DFT results

compound & case & theory & remark & quadrupole coupling C_Q of ¹⁷O [MHz] \\
\hline
a-InGaZnO₄ obtained at a quenching rate of 3 K ps⁻¹ & O atom (bonded to 1 In and 2 Ga; 2.58 Å from the defect) at an O vacancy holding two H (charge +2; as one H on metal and a hydroxyl; the missing O was bonded to 3 In and 1 Zn; nearest metals In at 2.1 Å, In at 2.1 Å, In at 2.6 Å, Zn at 2.7 Å and Ga at 3.2 Å) & HSE06 on r²SCAN geometries & such values missed their lab check; a learned potential made the glass & 5.80 \\